Pd2PtZr (P4/mmm, tetragonal) / DFT-PBEsol / elastic Debye temperature: 361.6 K
Au2K2ICl3 (Cm, monoclinic) / PET-OMAD-S (machine-learned potential) / elastic Debye temperature: 74.90 K
RuTa2Zr (P4mm, tetragonal) / DFT-PBEsol / elastic Debye temperature: 313.3 K
AlGa3P2N2 (Amm2, orthorhombic) / PET-OMat-S (machine-learned potential) / elastic Debye temperature: 527.5 K
GaAl3AsSb3 (Amm2) / PET-OMAD-S (machine-learned potential) / elastic Debye temperature: 282.8 K
Ga2ZnHf (P4/mmm, tetragonal) / DFT (LDA) / elastic Debye temperature: 357.9 K
LiGa3As2Te2 (P-4m2) / DFT-PBEsol / elastic Debye temperature: 221.3 K
La2SbSe (P4/mmm, tetragonal) / DFT (LDA) / elastic Debye temperature: 256.2 K
SnAgCuSrSSe3 (P1, triclinic) / DFT-PBEsol / elastic Debye temperature: 187.8 K / hole mass (harmonic mean over directions): 1.095 m_e
AgAuTi4 (Cmmm, orthorhombic) / DFT-HSE06 / elastic Debye temperature: 372.1 K
W3TaSi8 (Pmmm, orthorhombic) / DFT-HSE06 / elastic Debye temperature: 605.9 K
W5Nb3 (C2, monoclinic) / DFT-PBEsol / elastic Debye temperature: 353.8 K
Al2Ca2Se5 (Ima2, orthorhombic) / DFT-PBEsol / elastic Debye temperature: 257.6 K
PtIr3Mo2W2 (Cmm2, orthorhombic) / DFT-PBEsol / elastic Debye temperature: 439.6 K
Cs2TeI4 (I4/mmm, tetragonal) / DFT-PBEsol / elastic Debye temperature: 94.07 K
Sc2NiSiO6 (R-3, rhombohedral) / DFT-PBEsol / elastic Debye temperature: 629.4 K
TaNb2MoC4 (Pmm2, orthorhombic) / DFT-PBEsol / elastic Debye temperature: 699.5 K
ordered AgI0.75Cl0.25 (Pm-3m, cubic) / DFT (LDA) / elastic Debye temperature: 168.2 K
Mg5SrP4 (P-3m1, trigonal) / DFT-PBEsol / elastic Debye temperature: 433.6 K
YPt2Cu (I4/mmm) / DFT-PBEsol / elastic Debye temperature: 263.2 K
SnZrTiWS8 (P-1, triclinic) / PET-MAD-S 1.6 (machine-learned potential) / elastic Debye temperature: 286.1 K
ZnCuLaMg (F-43m, cubic) / DFT-PBEsol / elastic Debye temperature: 254.7 K
Cd2Zn4TeSSe4 (P1) / PET-OMAD-S (machine-learned potential) / elastic Debye temperature: 234.1 K
W3V (Immm, orthorhombic) / MACE-MPA-0 (machine-learned potential) / elastic Debye temperature: 366.9 K
RuZr2Si2 (Immm, orthorhombic) / DFT-PBEsol / elastic Debye temperature: 499.8 K
Na4Sn2Se3STe2 (P1) / DFT-PBEsol / elastic Debye temperature: 119.2 K
Ge7C (Pmm2) / SevenNet-0 (machine-learned potential) (remark: doubtful: it relaxed to a cell whose proportions differ from the given one's by over 8%) / elastic Debye temperature: 235.8 K
MoV2 (P-3m1, trigonal) / DFT-PBEsol / elastic Debye temperature: 398.6 K
Mo2BaO4 (Cmcm, orthorhombic) / PET-OMat-S (machine-learned potential) (remark: doubtful: it relaxed to a cell whose proportions differ from the given one's by over 8%) / elastic Debye temperature: 412.9 K
TiSiC2 (P-4m2, tetragonal) / DFT-PBEsol / elastic Debye temperature: 591.3 K
Ga3B4As7 (R3m, rhombohedral) / DFT-PBEsol / elastic Debye temperature: 450.4 K
HfZrO4 (P21/m) / DFT-PBEsol / elastic Debye temperature: 463.5 K